At the PBEsol, with the gap widened to HSE06's level, rhombohedral NaSmSe₂ (No. 166) (remark: 4f levels left out) shows an electronic permittivity with the gap widened to HSE06's of 5.7 and a static permittivity with the gap widened to HSE06's of 16.6.
At the PBEsol, with the gap widened to HSE06's level, zincblende GaP (No. 216) (carriers: holes) shows an electronic permittivity with the gap widened to HSE06's of 9.5 and a static permittivity with the gap widened to HSE06's of 11.5.
At the PBEsol, with the gap widened to HSE06's level, antifluorite Na₂O (carriers: electrons) shows an electronic permittivity with the gap widened to HSE06's of 2.8 and a static permittivity with the gap widened to HSE06's of 6.4.
At the PBEsol, with the gap widened to HSE06's level, trigonal NaLi₂H₃ (No. 164) (carriers: holes) shows an electronic permittivity with the gap widened to HSE06's of 3.4 and a static permittivity with the gap widened to HSE06's of 12.2.